Computed values

With DFT-r2SCAN, we obtain for InPd₂Na (Cmmm, no. 65) (no spin) a shear modulus of 32.5 GPa and an E of 87.6 GPa.
With DFT-PBEsol, we obtain for YbAgSn (P-6m2) a Hubbard-I promotion energy of an f electron into empty conduction states of 0.5 eV.